Simulation summary

With DFT (LDA), we obtain for a sheet of Ta$_3$CrTe$_7$Se a density of electronic states g(E) within roughly 0.4 eV on either side of the Fermi level of 0.436 states/eV per atom, a spin polarization ratio near the Fermi energy of 16.29 %, a largest single-site spin moment (m$_{max}$) of 1.380 μ_B and a mixing energy relative to isostructural Ta$_3$CrSe$_8$ and Ta$_3$CrTe$_8$ sheets of -6.365 meV atom⁻¹. Calculations on MnFe3Ni12 [P4/mmm] with DFT (PBEsol) yield a density of electronic states g(E) within roughly 0.4 eV on either side of the Fermi level of 0.841 states/eV per atom, a spin polarization ratio near the Fermi energy of -38.38 % and a largest single-site spin moment (m$_{max}$) of 3.128 μ_B.